Simulation summary

r2SCAN with semicore states run on amorphous InGaZnO4 of low density (5.24 g/cm³), In atom (bonded to 5 O at 2.03 to 2.47 Å), defect-free, quenched sample 6 (remark: such values missed their lab check, which had only other elements; a learned potential made the glass) finished: QCC C_Q for In-115 = 229 MHz